Simulation summary

## arsenopyrite-type RhP₂(100) (P2₁/c), 15.8 Å film
HISS results
computed direct gap Eg,dir: 0.583 eV

## AlGeP(112̄0) (P3m1), 9.8 Å film
HSEsol results
computed direct gap Eg,dir: 0.930 eV

## Hg2Zn3Se3Te2 (Cm), (010) surface, 6.3 Å film
N12-SX results
computed direct gap Eg,dir: 2.071 eV

## Zn₂GaNO₂(100) (Cmc2₁), 4.8 Å film
HISS results
computed direct gap Eg,dir: 3.754 eV

## trirutile ZnTa₂O₆(001), 9.2 Å film
DFT (PBEsol) results
computed direct gap Eg,dir: 2.950 eV
measured: bulk ZnTa2O6 (Pbcn): band gap = 4.36 eV

## ordered Hf₀.₅Ti₀.₅Se₂ (Imma)
HISS results
computed direct gap Eg,dir: 0.487 eV

## Rb2HOBr (P21/m), (010) surface, 8.8 Å film
HSE06 hybrid DFT results
computed direct gap Eg,dir: 4.601 eV

## In2GaPSb2 (I-4m2), (100) surface, 10.9 Å film
HSE06 hybrid DFT results
computed direct gap Eg,dir: 1.023 eV

## CsCaBr₃(100) (Cmcm), 6.4 Å film
HSE06 hybrid DFT results
computed direct gap Eg,dir: 4.172 eV

## Pb₃O₄(100) (Pbam), 6.8 Å film
HISS results
computed direct gap Eg,dir: 3.429 eV

## SnHgSe₂ (R3m), 2D sheet, 1 layer
DFT-LDA results
computed direct gap Eg,dir: 0.353 eV

## Hg₂Zn₃SeTe₄(112̄0) (R3m), 6.5 Å film
HSE06 hybrid DFT results
computed direct gap Eg,dir: 1.905 eV

## FrLiZnPo2 (I-4m2), (100) surface, 6.8 Å film
HISS results
computed direct gap Eg,dir: 1.581 eV

## Fr₂TlRhF₆(110) (Fm3̄m), 13.1 Å film
HSE06 hybrid DFT results
computed direct gap Eg,dir: 3.797 eV

## Ba₄SbTe₂Cl(100) (I4/mmm), 13.7 Å film
DFT (PBEsol) results
computed direct gap Eg,dir: 0.583 eV

## InHBr (C2/m)
TM results
computed direct gap Eg,dir: 1.996 eV